crystal; symmetry; case; theory; remark; result
amorphous In-Ga-Zn-O (In:Ga:Zn = 10:1:1); -; O atom (bonded to 2 In, 1 Ga and 1 Zn at 1.87 to 2.43 Å), defect-free, quenched sample 4; r2SCAN; "such values missed their lab check; a learned potential made the glass"; "oxygen-17 quadrupolar coupling C_Q 2.01 MHz; EFG asymmetry parameter η 0.63"
Rh; Fm-3m, #225; impurity-diffusion jump of one gallium atom into a neighboring rhodium vacancy, 2.69 Å jump with fractional vector 0, 0.5, 0.5; RPBE; not checked against measurements; energy barrier Eb 0.50 eV